Computed values

We ran PBEsol on InP (indium(III) phosphide) (F-43m) (in biaxial tension in (110), equal strains in the plane, free along its normal) and found that its average biaxial true stress at 0.8% equibiaxial strain is 1.02 GPa, its average biaxial true stress at 2% equibiaxial strain is 2.49 GPa, its average biaxial true stress at 4% equibiaxial strain is 4.76 GPa, its average biaxial true stress at 6% equibiaxial strain is 6.74 GPa, its average biaxial true stress at 8% equibiaxial strain is 8.36 GPa and its average biaxial true stress at 10% equibiaxial strain is 9.64 GPa. We ran RPBE//rev-vdW-DF2 on O(ads) on Ru(0001) with an existing C$_{2}$H$_{5}$ coverage of 5.9 nm⁻² (1.02 nm² cell) (remark: the same calculation in rev-vdW-DF2 missed its lab check on clean surfaces) and found that its E$_{form}$ using H$_{2}$O gas and H$_{2}$ gas as references is -0.05 eV and its weakening of adsorption relative to the clean surface (positive if weaker) is 0.13 eV. We ran r²SCAN on Zn at the Zr position (Zn$_\text{Zr}$) in m-zirconium dioxide (charge -2) and found that its d(Zn–O) for the 4th nearest O atom is 2.22 angstrom, its spring constant along the line from zinc to the 4th closest oxygen atom is 0.1 eV/Å², its d(Zn–O) for the 5th nearest O atom is 2.33 angstrom, its spring constant along the line from zinc to the 5th closest oxygen atom is -1.2 eV/Å², its d(Zn–O) for the 6th nearest O atom is 2.35 angstrom and its spring constant along the line from zinc to the 6th closest oxygen atom is -1.2 eV/Å². We ran r2SCAN+rVV10 on the removal of one surface atom as Ag(g) on initially unpassivated silver (111) surface with iodine adsorbed to an areal density of 10.4 atoms/nm² (0.86 nm² cell) (remark: not checked against measurements; a rebuilt layer, which a real surface needn't reach; an upper bound) and found that its removal energy of the most easily removed site found, with surface species providing any ligands is 3.26 eV. When C at the O position (C$_\text{O}$) in alpha-quartz silicon dioxide (in its lowest form at each charge) is calculated with r²SCAN (remark: the supercell may bias an open shell's anisotropy; not checked against measurements), the lowest eigenvalue of the elastic dipole tensor in charge state 0 (positive for lattice expansion) is -0.1 eV, the intermediate eigenvalue of the elastic dipole tensor in charge state 0 (positive for lattice expansion) is 1.1 eV and the P$_{1}$ in the 0 charge state (elastic dipole principal values ordered P$_{1}$ ≥ P$_{2}$ ≥ P$_{3}$, positive for dilatation of the crystal) is 7.0 eV. When B at the N position (B$_\text{N}$) in AlN (aluminum nitride) is calculated with HSE06 (remark: this charge state isn't settled), the B–N nearest-neighbour bond length for charge +4 is 1.48 angstrom, the off-center displacement of B (charge state +4) is 1.88 angstrom, the B–N nearest-neighbour bond length for charge +3 is 1.56 angstrom, the off-center displacement of B (charge state +3) is 1.87 angstrom, the B–Al nearest-neighbour bond length for charge +1 is 2.12 angstrom and the off-center displacement of B (charge state +1) is 0.02 angstrom. When Al(dmap)I2 adsorbed on Al/Ni-terminated NiAl(110) (dmap: 1-dimethylamino-2-propoxide) is calculated with rev-vdW-DF2 (remark: this method missed its lab check on binding energies; a bond is so stretched that an adsorbate may be little more than its pieces; some starts fell apart, so it may be short-lived), the adsorption free energy in the harmonic approximation at 200 °C and 10 Pa is -0.27 eV, the adsorption free energy in the harmonic approximation at 300 °C and 10 Pa is 0.03 eV and the adsorption free energy in the harmonic approximation at 400 °C and 10 Pa is 0.33 eV. When gaseous MoCl4Br⁻ (triplet, anion of: bromotetrachloromolybdenum) is calculated with B2GP-PLYP-D3(BJ)//ωB97X-D3(BJ) (remark: the singlet is spin-contaminated, so the true gap is probably about twice this), the ΔE$_{elec}$(singlet − triplet) is 0.37 eV. We ran harmonic transition-state theory on optB88-vdW//rev-vdW-DF2 on *N(CH$_{3}$)$_{2}$ → *CH$_{3}$NCH$_{2}$ + *H on t-WSi$_{2}$(112) (tetragonal phase, Si-terminated) (remark: the same calculation in rev-vdW-DF2 missed its lab check on barriers) and found that its 200 °C forward rate constant, log10(k/s⁻¹) is 1.0, its 300 °C forward rate constant, log10(k/s⁻¹) is 3.0 and its 400 °C forward rate constant, log10(k/s⁻¹) is 4.3. When rock salt-type AlN:Mg,Ti (4.17% Mg, 4.17% Ti, relative to all cations) (stress-free, one quasi-random Al44Mg2Ti2N48 cell) is calculated with PBEsol (remark: not checked against measurements), the cell parameter a is 4.066 angstrom. When CCHCHCHCO* dissociation to CCHCHCHC* + O* on O/Rh(111) with an initial coverage of 7.9 O atoms/nm² (1.01 nm² cell) is calculated with RPBE//rev-vdW-DF2 (remark: the layer rearranges into a higher form than its reference, and a lower one may exist; the barrier may be too high, as the path starts above the reactants' lowest state; the search may have missed a lower arrangement of the layer), the activation energy from the adsorbed reactant is 1.90 eV and the E$_{a}$,rev (from separately adsorbed products) is 1.27 eV. When the reaction Mo(C6H6)2* → Mo(cyclo[CCHCHCHCHCH])(C6H6)* + H* on Si-terminated Mo3Si(110) is calculated with harmonic transition-state theory on optB88-vdW//rev-vdW-DF2 (remark: the same calculation in rev-vdW-DF2 missed its lab check on barriers; the barrier may be too low, as DFT didn't follow the whole path), the 200 °C forward rate constant, log10(k/s⁻¹) is 5.9, the 300 °C forward rate constant, log10(k/s⁻¹) is 7.0, the 400 °C forward rate constant, log10(k/s⁻¹) is 7.8, the log10 of the reverse rate coefficient in s⁻¹ per surface site at 300 °C, for unit coverages of the reacting species is -5.2 and the log10 γ at 300 °C, γ = reaction probability per gas-surface collision is -0.4. When aqueous-phase Si–O bond scission in the SiO$_{2}$ cluster model Si(OH)$_{2}$F-OSiH$_{3}$ by HF in the presence of H$_{3}$PO$_{4}$ (3 further explicit waters, etchant at 1 mol/L, its parts already together, associative path) is calculated with ωB97M-V/SMD//B3LYP-D4 (remark: this method missed its lab check), the ΔE‡_elec(gas) contribution to ΔG‡ (25 °C) is -85.1 kJ/mol, the continuum solvation contribution to the Gibbs energy of activation at 25 °C is 59.8 kJ/mol, the zero-point energy contribution to the Gibbs free energy of activation at 25 °C is 11.6 kJ/mol, the thermal enthalpy term in the activation free energy at 25 °C is -3.8 kJ/mol and the ΔG‡ − ΔH‡ at 25 °C (entropic term, −TΔS‡) is 63.4 kJ/mol. When a Ga atom (bonded to 4 O; 2.72 Å from the defect) at interstitial H (charge +1; as a hydroxyl; nearest metals Ga at 2.3 Å, Zn at 2.4 Å, Ga at 2.7 Å, Zn at 2.9 Å and Ga at 3.6 Å) in amorphous mixed oxide of indium, gallium and zinc in the atomic proportions 1:1:2 is calculated with LAK on r2SCAN geometries (remark: such values missed their lab check; a learned potential made the glass), the ⁷¹Ga QCC (C_Q) is -16.3 MHz. When O at the C position complexed with O at the C position (O$_\text{C}$–O$_\text{C}$) in 4H-silicon carbide (4H polytype, charge 0, C1 symmetry, local vibrational mode: the 2nd highest of 2, in a phonon gap) is calculated with r²SCAN, the kinetic energy fraction of the mode localized on a Si neighbor at 1.79 Å from the defect O is 0.04. We ran transition-state theory on optB88-vdW//r2SCAN+rVV10 on the reaction F* + MoOCl4 → Cl* + MoOFCl3 on amorphous Al2O3 with 7.2 F per nm² (1.11 nm² cell, gas at 10 Pa) (remark: r2SCAN+rVV10 missed its lab check on sticking probabilities; a lower path may exist; includes a rearrangement of the surface; one patch of a glass that a learned potential made; the slab has a lower form) and found that its lg(r$_{net}$ / s⁻¹) per site, competing pathways excluded, T = 150 °C is -0.2, its lg(r$_{net}$ / s⁻¹) per site, competing pathways excluded, T = 250 °C is 0.3, its lg(r$_{net}$ / s⁻¹) per site, competing pathways excluded, T = 350 °C is 0.0 and its lg(r$_{net}$ / s⁻¹) per site, competing pathways excluded, T = 450 °C is -0.2. We ran r2SCAN+rVV10 on tricarbonyl(1,3-cyclohexadiene)ruthenium adsorbed on W(110), with half a layer of O in threefold hollows (2×1) (coverage 0.88 per nm², intact) (remark: a bond of the surface opens) and found that its deformation energy of the substrate is 1.13 eV, its adsorbate deformation energy is 3.22 eV, its interaction energy between the deformed adsorbate and the deformed surface is -6.99 eV and its change in nonlocal dispersion energy on adsorption is -1.15 eV. When an O atom (bonded to 3 In and 1 Ga; 3.14 Å from the defect) at interstitial H (charge -1; as a hydroxyl; nearest metals In at 2.4 Å, In at 2.5 Å, In at 2.8 Å, In at 2.9 Å and In at 2.9 Å) in amorphous In-Ga-Zn oxide (In:Ga:Zn = 4:1:1) is calculated with HSE06 on r2SCAN geometries (remark: such values missed their lab check; a learned potential made the glass; it may ionize in a larger cell; metals trap two of the electrons, and in HSE06 such forms are almost never as stable as charge +1; includes a lasting rearrangement of the glass), the C_Q(¹⁷O) is 2.88 MHz. We ran ωB97X-D3(BJ) on gaseous AsCl3⁺ (doublet, cation of: arsenic trichloride) and found that its r(As-Cl) (center to ligand) is 2.072 angstrom, its min ∠Cl-As-Cl is 109 degrees and its max. bond angle Cl-As-Cl is 110 degrees. We ran HSE06 on Co at the Ge position (Co$_\text{Ge}$) in rutile germania (P4$_{2}$/mnm) (in its lowest form at each charge) (remark: not checked against measurements) and found that its lowest of the three principal elastic dipole components, charge -1, Fermi level pinned to the VBM (positive = lattice dilation) is -1.8 eV, its elastic dipole tensor, middle principal component, q = -1, E$_{F}$ at VBM, positive if the defect expands the lattice is 0.1 eV and its P$_{1}$ in the -1 charge state for E$_{F}$ = E$_{v}$ (elastic dipole principal values ordered P$_{1}$ ≥ P$_{2}$ ≥ P$_{3}$, positive for dilatation of the crystal) is 1.0 eV. We ran DD-PBE0 on Cl on O's site in amorphous In-Ga oxide (In:Ga = 1:2) (at an O site originally bonded to Ga at 1.83 Å, In at 2.06 Å, In at 2.15 Å, Fermi level at the conduction band minimum, against ½Cl2 and ½O2) (remark: a learned potential made the glass; not checked against measurements; one site in one model) and found that its ΔE$_{f}$ (charge +1) is 2.72 eV and its ΔE$_{f}$ (charge -1) is 2.56 eV. When the reaction HCOOH → CHO2* + H* (by C-H scission, on the surface's metal atoms) on clean (100) surface of TiN (1.16 nm² cell, gas at 10 Pa) is calculated with transition-state theory on r2SCAN+rVV10 (remark: this method missed its lab check on sticking probabilities; with estimated vibrations), the k$_{B}$ T² d ln k/dT for the reaction from the adsorbed state at 250 °C is 1.05 eV, the log10 of the prefactor of the reaction from the adsorbed state in s⁻¹ at 250 °C is 12.7, the base-10 logarithm of the unimolecular rate constant from the adsorbed state in s⁻¹ at 250 °C is 2.7, the log k$_{b}$ (base 10, backward reaction, s⁻¹) at 250 °C is 7.8 and the lg of the reactive collision probability at the surface at 250 °C is -3.4. We ran PBEsol on polar o-ZrO$_{2}$ co-doped on the cation sublattice with Sc (6.25%) and Nb (6.25%) (stress-free, one quasi-random Zr28Sc2Nb2O64 cell, uniform polarization reversal through the tetragonal structure) (remark: not checked against measurements) and found that its polarisation switching barrier is 40.3 meV per formula unit, its energy of the polarization-reversed state with respect to the starting state, for a fixed dopant arrangement is -0.3 meV per formula unit and its c-axis spontaneous polarization, half the polarization change on switching is 55.0 μC cm⁻². When an isolated system of one neutral tin atom and one neutral antimony atom (lowest electronic state found, relative to the separate atoms) is calculated with scalar-relativistic r2SCAN (remark: not checked against measurements), the energy relative to the separated atoms at R = 0.8 Å is 727.7 eV, the energy relative to the separated atoms at R = 0.9 Å is 465.2 eV, the energy relative to the separated atoms at R = 1 Å is 295.1 eV, the energy relative to the separated atoms at R = 1.1 Å is 187.6 eV, the energy relative to the separated atoms at R = 1.2 Å is 120.3 eV and the energy relative to the separated atoms at R = 1.3 Å is 77.97 eV. We ran B2GP-PLYP-D3(BJ)//ωB97X-D3(BJ) on the gas-phase electron–HCS collision process yielding the CH⁺ fragment ion, a neutral S atom and 2 free electrons (remark: not checked against measurements) and found that its thermodynamic threshold energy at 0 K is 16.76 eV. We ran DD-PBE0 on a single F-for-O substitution in an amorphous InGaZnO$_{4}$ model obtained by cooling at 3 K ps⁻¹ (remark: a learned potential made the glass; not checked against measurements) and found that its std. dev. of ΔE$_{r}$ among sites (O vacancy filling, reactant ½F$_{2}$, charge state 0 to +1, Fermi level at the CB minimum) is 0.41 eV and its std. dev. of ΔE$_{r}$ among sites (O vacancy filling, reactant ½F$_{2}$, charge state +2 to +1, Fermi level at the CB minimum) is 0.71 eV. When the electron-induced cleavage of a free WO$_{2}$(NH$_{2}$) molecule into neutral WO$_{2}$, the NH$_{2}$⁺ fragment ion and 2 outgoing electrons is calculated with ωB97M-V//ωB97X-D3(BJ) (remark: not checked against measurements; spin-contaminated), the thermodynamic threshold energy at 0 K is 15.78 eV. We ran optB88-vdW//rev-vdW-DF2 on the dissociation of Mo(HF)(NH)F$_{2}$* into Mo(NH)F$_{2}$* and HF* on Mo/N-terminated β-Mo$_{2}$N(001) (remark: this method puts whole depositions too far uphill) and found that its reaction energy relative to isolated adsorbed species, without coadsorbate interactions is -0.36 eV. When Rb2Au3 (Immm) (r2SCAN structure, axes a < b < c) is calculated with r2SCAN + Boltzmann transport with a constant mean free path (remark: not checked against measurements), the transverse ordinary magnetoresistance Δρ/ρ$_{0}$ (three-axis mean, B × mean free path = 100 T·nm) is 1.0 %, the transverse ordinary magnetoresistance Δρ/ρ$_{0}$ (three-axis mean, B × mean free path = 1000 T·nm) is 24 %, the longitudinal Lorentz-force magnetoresistance Δρ/ρ$_{0}$ (three-axis mean, B × mean free path = 100 T nm) is 0.47 % and the longitudinal Lorentz-force magnetoresistance Δρ/ρ$_{0}$ (three-axis mean, B × mean free path = 1000 T nm) is 8.7 %. When the third transition state in the aqueous cleavage of the Si-O bond of Si(OSiH3)(OH)2-OSiH3 (a cluster model of SiO2) by acetic acid (3 further explicit waters, etchant at 1 mol/L, associative path; at this point: Si-O breaks) is calculated with ωB97M-V/SMD//B3LYP-D4, the Si–O(leaving group) Wiberg bond index is 0.18, the IAO partial charge of the central Si is 1.90 e and the IAO partial charge of the leaving oxygen atom is -0.87 e. When the H interstitial complexed with F at the O position (H$_\text{i}$–F$_\text{O}$) in Si$_{2}$N$_{2}$O (disilicon dinitride oxide) (Cmc2$_{1}$) (charge -1, spin 1/2, about Cs symmetry, nucleus: N with 3 Si at 1.71 to 1.79 Å, 1.79 Å from the atom with the most spin, mean of 2 alike) is calculated with r2SCAN on HSE06 geometries (remark: this charge is never the stable one; in a test radical the isotropic part was over 25% off the all-electron value), the ¹⁴N isotropic hyperfine coupling constant is 21.2 MHz and the ¹⁴N dipolar HFCC A$_{dip}$ (A∥ = A$_{iso}$ + 2A_dip) is 1.73 MHz. We ran ωB97M-V//PBE0-D3(BJ) on the gas-phase reaction SnH3(nPr) → SnH4 + propene (remark: not checked against measurements) and found that its molar enthalpy of reaction, Δ_rH_m, at 298 K is 92.6 kJ/mol, its reaction Gibbs free energy at 298 K and 1 bar is 51 kJ/mol, its reaction Gibbs free energy at 500 K and 1 bar is 22 kJ/mol and its reaction Gibbs free energy at 700 K and 1 bar is -7 kJ/mol.